Within DFT (r2SCAN), N replacing Si near the interface between nitrided SiO2 and the 4H-SiC(11-20) substrate (d = 2.3 Å into 4H-SiC from interface 1) (remark: one site in one model; includes a wider rearrangement of the stack; the same calculation in HSE06 missed its lab check) is found to have a transition level above valence band of 4H-SiC (+1/0) of 1.37 eV.